Simulation summary

Compound	Space group	Case	Method	Result
trigonal Sn2ZrS6	P-3m1, No. 164	-	RPBE	CBM effective mass 0.66 m_e
SiGe7	P-43m	-0.8% biaxial strain in the (111) plane	DFT (PBEsol)	a 5.628 Å; crystallographic density D_x 4.998 g/cm^3; mean nearest-neighbour distance 2.422 Å; minimum distance from Ge to its nearest neighbors 2.406 Å; longest center-to-vertex distance in the Ge coordination polyhedron 2.455 Å; strain along the (111) plane normal 0.326 %
hexagonal BaSrPt10	P6/mmm, No. 191	-2% biaxial strain in the (0001) plane	DFT (PBE)	average DOS within approximately ±0.4 eV of the Fermi level 0.717 states/eV per atom; E_strain 12.04 meV/atom; half-trace of the in-plane stress tensor (compression negative) -5.183 GPa
Hf3SnO8	P4/mmm	-	DFT (PBE)	average volume per atom 11.0 Å^3/atom
orthorhombic In2GaPAs2	Imm2, No. 44	-	MACE-MPA-0 (machine-learned potential)	average volume per atom 26.6 Å^3/atom
monoclinic MgZnO2	Cm, No. 8	-	rigid-ion Morse (force field)	energy relative to the Cm ordering with 56% unlike pairs 0.899 meV/atom
monoclinic GaAlSb2	C2/m, No. 12	+2% biaxial strain in the (001) plane	PET-OMAD-S (machine-learned potential)	E_strain 3.962 meV/atom; half-trace of the in-plane stress tensor (compression negative) 1.423 GPa
trigonal NbWCN	P3m1, No. 156	+2.4% biaxial strain in the (0001) plane	DFT (PBE)	a 3.034 Å; c-axis lattice parameter 17.05 Å; crystallographic density D_x 11.10 g/cm^3; mean nearest-neighbour distance 2.216 Å; minimum distance from N to its nearest neighbors 2.183 Å; longest center-to-vertex distance in the N coordination polyhedron 2.351 Å
TeMoO6	P4/mbm	at 20 GPa	DFT (PBE)	CBM effective mass 0.16 m_e
cubic MnCoAgSn	F-43m, No. 216	+1.6% uniaxial strain along [111]	DFT (PBEsol)	magnetic moment 1.06 μ_B/atom
trigonal Na2LiF3	P-3m1, No. 164	-1% biaxial strain in the (0001) plane	RPBE	calculated minimum direct band gap 6.569 eV
rhombohedral InGaSeTe	R3m, No. 160	+2.4% biaxial strain in the (0001) plane	PET-OMat-S+D3(BJ) (machine-learned potential)	E_strain 8.393 meV/atom; half-trace of the in-plane stress tensor (compression negative) 1.810 GPa